Relaxed structures from a DFT study of SiH3SiH2SiH2 adsorbed on Si-terminated tetragonal MoSi2(112) precovered with 6.5 Br per nm²

They can include metastable forms and reference structures, such as a clean host or a free molecule. Learned potentials proposed many of the starting structures, and made any amorphous part.

A slab (Br8H7Mo24Si63), relaxed in rev-vdW-DF2 with the first 48 atoms held:
102
Lattice="12.8556 0 0 -3.222 9.6417 0 0 0 27.5" pbc="T T F"
Si 3.178 3.18 6
Si 9.606 3.18 6
Si -0.039 6.394 6
Si 6.389 6.394 6
Si 3.172 9.608 6
Si 9.6 9.608 6
Si 5.609 2.397 6.673
Si 12.036 2.397 6.673
Si 2.392 5.611 6.673
Si 8.82 5.611 6.673
Si -0.825 8.825 6.673
Si 5.603 8.825 6.673
Mo 1.581 1.583 7.321
Mo 8.009 1.583 7.321
Mo 4.793 4.797 7.321
Mo 11.22 4.797 7.321
Mo 1.576 8.011 7.321
Mo 8.004 8.011 7.321
Si 3.982 0.769 7.968
Si 10.41 0.769 7.968
Si 0.765 3.983 7.968
Si 7.193 3.983 7.968
Si 3.977 7.197 7.968
Si 10.404 7.197 7.968
Si 3.196 3.199 8.641
Si 9.624 3.199 8.641
Si -0.02 6.413 8.641
Si 6.407 6.413 8.641
Si 3.191 9.627 8.641
Si 9.619 9.627 8.641
Mo 5.597 2.385 9.289
Mo 12.024 2.385 9.289
Mo 2.38 5.599 9.289
Mo 8.808 5.599 9.289
Mo -0.836 8.813 9.289
Mo 5.591 8.813 9.289
Si 1.57 1.571 9.937
Si 7.997 1.571 9.937
Si 4.781 4.785 9.937
Si 11.209 4.785 9.937
Si 1.564 7.999 9.937
Si 7.992 7.999 9.937
Si 4 0.787 10.609
Si 10.428 0.787 10.609
Si 0.784 4.001 10.609
Si 7.212 4.001 10.609
Si 3.995 7.215 10.609
Si 10.423 7.215 10.609
Mo 9.607 3.199 11.229
Mo 9.609 9.606 11.246
Mo 3.183 3.198 11.264
Mo -0.025 6.392 11.259
Mo 6.415 6.39 11.294
Mo 3.202 9.632 11.252
Si 5.625 2.395 11.861
Si 11.955 2.404 11.852
Si 2.406 5.606 11.858
Si 8.761 5.661 11.885
Si -0.863 8.82 11.92
Si 5.615 8.828 11.875
Si 8.039 1.614 12.592
Si -1.448 4.743 12.56
Si 1.658 1.537 12.66
Si 4.814 4.776 12.724
Si 1.583 8.023 12.731
Si 8.066 8.041 12.726
Mo 4.03 0.784 13.108
Mo 3.982 7.22 13.092
Mo 10.413 0.786 13.162
Mo 7.233 3.927 13.249
Mo 0.867 4.043 13.239
Mo -2.365 7.241 13.248
Si 3.261 3.117 13.84
Si 0.07 6.398 13.815
Si 6.286 6.69 13.834
Si 3.192 9.562 13.822
Si 9.576 4.801 13.943
Si -0.316 1.876 14.096
Si 9.416 9.24 14.402
Si 5.692 2.249 14.462
Si 9.307 2.562 14.538
Si 2.755 5.502 14.467
Si -0.433 8.695 14.535
Si 5.513 8.963 14.539
Br 6.767 5.248 15.601
Br 0.089 3.384 15.828
Br 10.151 6.18 15.776
Br 5.506 2.188 16.728
Br 2.799 5.482 16.737
Br 9.001 9.246 16.669
Br 9.19 2.613 16.805
H 1.58 8.578 16.751
Br 5.307 8.634 16.778
Si 0.081 8.554 16.853
H -0.311 7.216 17.405
H 2.35 1.887 17.669
Si 2.59 0.58 18.354
H 1.315 0.131 18.993
H 5.54 1.1 19.568
Si 4.184 0.736 20.074
H 1.05 9.045 20.743
H 3.759 1.749 21.087

A slab (Br8H7Mo24Si63), relaxed in rev-vdW-DF2 with the first 48 atoms held:
102
Lattice="12.8556 0 0 -3.222 9.6417 0 0 0 27.5" pbc="T T F"
Si 3.178 3.18 6
Si 9.606 3.18 6
Si -0.039 6.394 6
Si 6.389 6.394 6
Si 3.172 9.608 6
Si 9.6 9.608 6
Si 5.609 2.397 6.673
Si 12.036 2.397 6.673
Si 2.392 5.611 6.673
Si 8.82 5.611 6.673
Si -0.825 8.825 6.673
Si 5.603 8.825 6.673
Mo 1.581 1.583 7.321
Mo 8.009 1.583 7.321
Mo 4.793 4.797 7.321
Mo 11.22 4.797 7.321
Mo 1.576 8.011 7.321
Mo 8.004 8.011 7.321
Si 3.982 0.769 7.968
Si 10.41 0.769 7.968
Si 0.765 3.983 7.968
Si 7.193 3.983 7.968
Si 3.977 7.197 7.968
Si 10.404 7.197 7.968
Si 3.196 3.199 8.641
Si 9.624 3.199 8.641
Si -0.02 6.413 8.641
Si 6.407 6.413 8.641
Si 3.191 9.627 8.641
Si 9.619 9.627 8.641
Mo 5.597 2.385 9.289
Mo 12.024 2.385 9.289
Mo 2.38 5.599 9.289
Mo 8.808 5.599 9.289
Mo -0.836 8.813 9.289
Mo 5.591 8.813 9.289
Si 1.57 1.571 9.937
Si 7.997 1.571 9.937
Si 4.781 4.785 9.937
Si 11.209 4.785 9.937
Si 1.564 7.999 9.937
Si 7.992 7.999 9.937
Si 4 0.787 10.609
Si 10.428 0.787 10.609
Si 0.784 4.001 10.609
Si 7.212 4.001 10.609
Si 3.995 7.215 10.609
Si 10.423 7.215 10.609
Mo 3.203 9.623 11.247
Mo 9.598 9.63 11.244
Mo 3.182 3.2 11.268
Mo 9.632 3.185 11.296
Mo -0.025 6.391 11.273
Mo 6.426 6.412 11.291
Si 5.632 2.397 11.848
Si 11.974 2.414 11.887
Si 2.379 5.602 11.864
Si -0.844 8.842 11.909
Si 5.606 8.833 11.866
Si 8.82 5.61 11.984
Si 1.729 1.534 12.583
Si -1.544 4.784 12.595
Si 8.064 8.061 12.642
Si 7.999 1.571 12.689
Si 1.558 8.013 12.71
Si 4.768 4.777 12.751
Mo 4.055 0.791 13.119
Mo 7.174 3.953 13.137
Mo -2.369 7.242 13.148
Mo 3.956 7.208 13.093
Mo 0.837 4.037 13.229
Mo 10.416 0.739 13.275
Si 0.015 6.386 13.849
Si 6.251 6.619 13.771
Si 3.16 9.547 13.822
Si 3.256 3.119 13.861
Si 9.473 3.369 13.868
Si -0.11 1.611 13.997
Si 5.756 2.284 14.442
Si 2.691 5.515 14.468
Si -0.469 8.683 14.523
Si 5.427 8.878 14.507
Si 9.336 8.976 14.546
Si 10.08 5.503 14.75
Br 7.075 5.362 15.534
Br 9.882 1.909 15.688
Br 0.281 3.16 15.752
Br 5.934 2.206 16.715
Br 2.736 5.518 16.74
Br 5.231 8.606 16.758
Si 0.018 8.741 16.84
H 1.518 8.672 16.77
Br 8.965 8.818 16.779
Br 10.472 5.289 16.96
H 2.879 2.258 17.145
H -0.479 7.536 17.573
Si 2.667 1.058 18.007
H 1.227 1.021 18.41
H 5.427 0.937 19.636
Si 3.986 1.164 19.948
H 3.84 2.495 20.613
H 3.535 0.104 20.899

A slab (Br8H7Mo24Si63), relaxed in rev-vdW-DF2 with the first 48 atoms held:
102
Lattice="12.8556 0 0 -3.222 9.6417 0 0 0 27.5" pbc="T T F"
Si 3.178 3.18 6
Si 9.606 3.18 6
Si -0.039 6.394 6
Si 6.389 6.394 6
Si 3.172 9.608 6
Si 9.6 9.608 6
Si 5.609 2.397 6.673
Si 12.036 2.397 6.673
Si 2.392 5.611 6.673
Si 8.82 5.611 6.673
Si -0.825 8.825 6.673
Si 5.603 8.825 6.673
Mo 1.581 1.583 7.321
Mo 8.009 1.583 7.321
Mo 4.793 4.797 7.321
Mo 11.22 4.797 7.321
Mo 1.576 8.011 7.321
Mo 8.004 8.011 7.321
Si 3.982 0.769 7.968
Si 10.41 0.769 7.968
Si 0.765 3.983 7.968
Si 7.193 3.983 7.968
Si 3.977 7.197 7.968
Si 10.404 7.197 7.968
Si 3.196 3.199 8.641
Si 9.624 3.199 8.641
Si -0.02 6.413 8.641
Si 6.407 6.413 8.641
Si 3.191 9.627 8.641
Si 9.619 9.627 8.641
Mo 5.597 2.385 9.289
Mo 12.024 2.385 9.289
Mo 2.38 5.599 9.289
Mo 8.808 5.599 9.289
Mo -0.836 8.813 9.289
Mo 5.591 8.813 9.289
Si 1.57 1.571 9.937
Si 7.997 1.571 9.937
Si 4.781 4.785 9.937
Si 11.209 4.785 9.937
Si 1.564 7.999 9.937
Si 7.992 7.999 9.937
Si 4 0.787 10.609
Si 10.428 0.787 10.609
Si 0.784 4.001 10.609
Si 7.212 4.001 10.609
Si 3.995 7.215 10.609
Si 10.423 7.215 10.609
Mo 9.617 3.169 11.249
Mo 9.605 9.625 11.235
Mo 3.178 3.214 11.279
Mo -0.011 6.389 11.261
Mo 6.395 6.418 11.254
Mo 3.212 9.601 11.311
Si 5.634 2.408 11.869
Si 11.975 2.43 11.862
Si 2.372 5.606 11.876
Si 8.801 5.604 11.901
Si -0.844 8.827 11.88
Si 5.565 8.839 11.871
Si 8.148 8.004 12.494
Si 1.714 1.53 12.59
Si 4.836 4.837 12.646
Si 8.035 1.573 12.662
Si 11.223 4.772 12.746
Si 1.585 7.995 12.761
Mo 4.035 0.799 13.102
Mo 7.231 3.999 13.145
Mo 10.464 0.734 13.22
Mo 0.797 4.017 13.225
Mo -2.388 7.214 13.151
Mo 3.994 7.167 13.29
Si 3.243 3.153 13.848
Si 9.553 3.184 13.826
Si -0.018 6.37 13.821
Si 6.324 0.143 13.858
Si -0.138 1.63 14.004
Si 6.251 8.233 14.101
Si 6.269 5.938 14.427
Si 5.551 2.555 14.506
Si 9.239 5.448 14.524
Si 2.523 5.46 14.47
Si -0.491 8.706 14.459
Si 9.3 8.985 14.509
H 3.939 7.091 15.138
Si 4.06 8.657 15.609
Br 9.728 1.726 15.694
Br 0.087 3.197 15.746
H 5.64 8.795 15.682
Br 2.242 5.627 16.74
Br 5.943 5.778 16.692
Br -0.444 8.662 16.726
Br 8.698 8.823 16.708
Br 5.474 2.232 16.771
Br 9.597 5.248 16.754
Si 3.815 8.799 17.974
H 7.805 0.429 18.174
H 4.685 7.68 18.445
H 4.267 0.378 19.137
H 1.122 7.562 19.226
Si 1.905 8.823 19.335
H 2.525 8.885 20.698

A slab (Br8H7Mo24Si63), relaxed in rev-vdW-DF2 with the first 48 atoms held:
102
Lattice="12.8556 0 0 -3.222 9.6417 0 0 0 27.5" pbc="T T F"
Si 3.178 3.18 6
Si 9.606 3.18 6
Si -0.039 6.394 6
Si 6.389 6.394 6
Si 3.172 9.608 6
Si 9.6 9.608 6
Si 5.609 2.397 6.673
Si 12.036 2.397 6.673
Si 2.392 5.611 6.673
Si 8.82 5.611 6.673
Si -0.825 8.825 6.673
Si 5.603 8.825 6.673
Mo 1.581 1.583 7.321
Mo 8.009 1.583 7.321
Mo 4.793 4.797 7.321
Mo 11.22 4.797 7.321
Mo 1.576 8.011 7.321
Mo 8.004 8.011 7.321
Si 3.982 0.769 7.968
Si 10.41 0.769 7.968
Si 0.765 3.983 7.968
Si 7.193 3.983 7.968
Si 3.977 7.197 7.968
Si 10.404 7.197 7.968
Si 3.196 3.199 8.641
Si 9.624 3.199 8.641
Si -0.02 6.413 8.641
Si 6.407 6.413 8.641
Si 3.191 9.627 8.641
Si 9.619 9.627 8.641
Mo 5.597 2.385 9.289
Mo 12.024 2.385 9.289
Mo 2.38 5.599 9.289
Mo 8.808 5.599 9.289
Mo -0.836 8.813 9.289
Mo 5.591 8.813 9.289
Si 1.57 1.571 9.937
Si 7.997 1.571 9.937
Si 4.781 4.785 9.937
Si 11.209 4.785 9.937
Si 1.564 7.999 9.937
Si 7.992 7.999 9.937
Si 4 0.787 10.609
Si 10.428 0.787 10.609
Si 0.784 4.001 10.609
Si 7.212 4.001 10.609
Si 3.995 7.215 10.609
Si 10.423 7.215 10.609
Mo 3.174 3.189 11.295
Mo 9.635 3.204 11.251
Mo -0.035 6.395 11.259
Mo 6.39 6.418 11.267
Mo 3.188 9.598 11.268
Mo 9.616 9.602 11.261
Si 2.311 5.61 11.843
Si 5.622 8.827 11.842
Si -0.787 2.387 11.869
Si 5.594 2.393 11.868
Si 8.833 5.615 11.857
Si -0.896 8.874 11.862
Si 11.235 4.824 12.616
Si 1.753 7.954 12.582
Si 8.028 1.579 12.688
Si 4.865 4.801 12.662
Si 8.024 8.007 12.703
Si 1.607 1.536 12.782
Mo 10.416 0.803 13.081
Mo 7.228 4.002 13.101
Mo 4.086 0.793 13.206
Mo 0.788 3.978 13.349
Mo 10.431 7.15 13.255
Mo 4.078 7.261 13.257
Si 9.546 3.167 13.808
Si 6.479 6.367 13.847
Si 3.283 9.624 13.823
Si 12.724 0.243 13.853
Si 3.295 3.013 13.98
Si -0.102 8.108 13.966
Si 2.817 5.285 14.178
Si 6.014 2.289 14.471
Si 11.744 2.578 14.497
Si 8.83 5.517 14.488
Si -0.387 5.885 14.53
Si 5.937 8.773 14.46
H 3.038 2.812 15.632
Br 9.887 8.415 15.634
Si 1.39 2.986 15.732
H 1.228 1.503 15.841
Br 0.445 9.546 15.788
Br 3.347 6.69 15.934
Br 5.948 2.381 16.744
Br 8.615 5.361 16.744
Br 5.91 8.878 16.729
Br 11.424 2.38 16.784
Br -0.569 6.024 16.804
Si 1.798 3.596 17.994
H 2.962 4.531 18.098
H 1.291 0.503 18.559
H 3.657 1.053 18.731
H 0.629 4.193 18.695
Si 2.273 1.53 19.024
H 2.127 1.698 20.502

A slab (Br8H7Mo24Si63), relaxed in rev-vdW-DF2 with the first 48 atoms held:
102
Lattice="12.8556 0 0 -3.222 9.6417 0 0 0 27.5" pbc="T T F"
Si 3.178 3.18 6
Si 9.606 3.18 6
Si -0.039 6.394 6
Si 6.389 6.394 6
Si 3.172 9.608 6
Si 9.6 9.608 6
Si 5.609 2.397 6.673
Si 12.036 2.397 6.673
Si 2.392 5.611 6.673
Si 8.82 5.611 6.673
Si -0.825 8.825 6.673
Si 5.603 8.825 6.673
Mo 1.581 1.583 7.321
Mo 8.009 1.583 7.321
Mo 4.793 4.797 7.321
Mo 11.22 4.797 7.321
Mo 1.576 8.011 7.321
Mo 8.004 8.011 7.321
Si 3.982 0.769 7.968
Si 10.41 0.769 7.968
Si 0.765 3.983 7.968
Si 7.193 3.983 7.968
Si 3.977 7.197 7.968
Si 10.404 7.197 7.968
Si 3.196 3.199 8.641
Si 9.624 3.199 8.641
Si -0.02 6.413 8.641
Si 6.407 6.413 8.641
Si 3.191 9.627 8.641
Si 9.619 9.627 8.641
Mo 5.597 2.385 9.289
Mo 12.024 2.385 9.289
Mo 2.38 5.599 9.289
Mo 8.808 5.599 9.289
Mo -0.836 8.813 9.289
Mo 5.591 8.813 9.289
Si 1.57 1.571 9.937
Si 7.997 1.571 9.937
Si 4.781 4.785 9.937
Si 11.209 4.785 9.937
Si 1.564 7.999 9.937
Si 7.992 7.999 9.937
Si 4 0.787 10.609
Si 10.428 0.787 10.609
Si 0.784 4.001 10.609
Si 7.212 4.001 10.609
Si 3.995 7.215 10.609
Si 10.423 7.215 10.609
Mo 9.608 3.199 11.23
Mo 9.607 9.607 11.245
Mo 3.184 3.199 11.269
Mo -0.026 6.391 11.259
Mo 6.417 6.393 11.285
Mo 3.2 9.632 11.259
Si 5.623 2.393 11.901
Si 11.954 2.404 11.858
Si 2.41 5.601 11.855
Si 8.764 5.655 11.892
Si -0.874 8.828 11.898
Si 5.615 8.829 11.871
Si 8.034 1.619 12.583
Si -1.454 4.742 12.559
Si 1.664 1.538 12.662
Si 4.817 4.78 12.72
Si 1.598 8.019 12.72
Si 8.061 8.041 12.717
Mo 4.027 0.777 13.106
Mo 3.983 7.221 13.092
Mo 10.41 0.784 13.162
Mo 7.235 3.931 13.241
Mo 0.868 4.04 13.238
Mo -2.368 7.245 13.256
Si 0.073 6.388 13.801
Si 6.287 6.675 13.813
Si 3.188 9.588 13.835
Si 3.275 3.123 13.85
Si 9.583 4.795 13.961
Si -0.295 1.849 14.089
Si 9.364 9.216 14.44
Si 9.268 2.55 14.526
Si 2.689 5.554 14.465
Si -0.412 8.694 14.475
Si 5.528 8.943 14.523
Si 5.663 2.274 14.563
Br 6.8 5.274 15.59
Br 0.082 3.366 15.823
Br 10.178 6.176 15.79
Br 2.64 5.659 16.729
Br -0.28 8.633 16.74
Br 8.932 9.257 16.689
Br 8.946 2.563 16.787
Br 5.397 8.545 16.754
H 3.616 2.312 16.85
Si 5.118 2.308 16.899
H 5.52 3.611 17.521
H 2.576 8.928 17.95
Si 5.78 0.684 18.465
H 7.132 1.033 19.002
H 2.833 0.525 19.683
Si 4.185 0.925 20.175
H 4.131 2.356 20.602
H 4.536 0.086 21.361

A slab (Br8Mo24Si60), relaxed in rev-vdW-DF2 with the first 48 atoms held:
92
Lattice="12.8556 0 0 -3.222 9.6417 0 0 0 27.5" pbc="T T F"
Si 3.178 3.18 6
Si 9.606 3.18 6
Si -0.039 6.394 6
Si 6.389 6.394 6
Si 3.172 9.608 6
Si 9.6 9.608 6
Si 5.609 2.397 6.673
Si 12.036 2.397 6.673
Si 2.392 5.611 6.673
Si 8.82 5.611 6.673
Si -0.825 8.825 6.673
Si 5.603 8.825 6.673
Mo 1.581 1.583 7.321
Mo 8.009 1.583 7.321
Mo 4.793 4.797 7.321
Mo 11.22 4.797 7.321
Mo 1.576 8.011 7.321
Mo 8.004 8.011 7.321
Si 3.982 0.769 7.968
Si 10.41 0.769 7.968
Si 0.765 3.983 7.968
Si 7.193 3.983 7.968
Si 3.977 7.197 7.968
Si 10.404 7.197 7.968
Si 3.196 3.199 8.641
Si 9.624 3.199 8.641
Si -0.02 6.413 8.641
Si 6.407 6.413 8.641
Si 3.191 9.627 8.641
Si 9.619 9.627 8.641
Mo 5.597 2.385 9.289
Mo 12.024 2.385 9.289
Mo 2.38 5.599 9.289
Mo 8.808 5.599 9.289
Mo -0.836 8.813 9.289
Mo 5.591 8.813 9.289
Si 1.57 1.571 9.937
Si 7.997 1.571 9.937
Si 4.781 4.785 9.937
Si 11.209 4.785 9.937
Si 1.564 7.999 9.937
Si 7.992 7.999 9.937
Si 4 0.787 10.609
Si 10.428 0.787 10.609
Si 0.784 4.001 10.609
Si 7.212 4.001 10.609
Si 3.995 7.215 10.609
Si 10.423 7.215 10.609
Mo 9.596 9.632 11.242
Mo 3.189 3.189 11.272
Mo 9.631 3.184 11.302
Mo -0.022 6.389 11.283
Mo 6.422 6.41 11.286
Mo 3.186 9.624 11.261
Si 5.633 2.399 11.846
Si 11.973 2.412 11.885
Si 2.383 5.601 11.865
Si 5.612 8.832 11.864
Si -0.864 8.851 11.855
Si 8.813 5.606 11.979
Si 1.725 1.544 12.575
Si -1.545 4.78 12.598
Si 8.054 8.055 12.647
Si 8.006 1.569 12.693
Si 4.782 4.785 12.745
Si 1.59 7.999 12.682
Mo 7.174 3.947 13.148
Mo -2.374 7.247 13.141
Mo 3.966 7.211 13.096
Mo 4.053 0.803 13.175
Mo 0.842 4.029 13.226
Mo 10.421 0.743 13.275
Si 3.262 3.151 13.849
Si 6.267 6.604 13.781
Si 3.183 9.548 13.832
Si 9.476 3.379 13.877
Si 0.027 6.352 13.867
Si -0.105 1.624 13.998
Si -0.496 8.68 14.289
Si 5.776 2.28 14.469
Si 2.718 5.507 14.467
Si 5.466 8.864 14.505
Si 9.321 8.996 14.536
Si 10.101 5.513 14.755
Br 7.094 5.343 15.556
Br 9.902 1.927 15.694
Br 0.378 3.105 15.783
Br 5.712 2.201 16.738
Br 2.705 5.581 16.733
Br 5.298 8.601 16.758
Br 9.098 8.893 16.793
Br 10.629 5.361 16.941
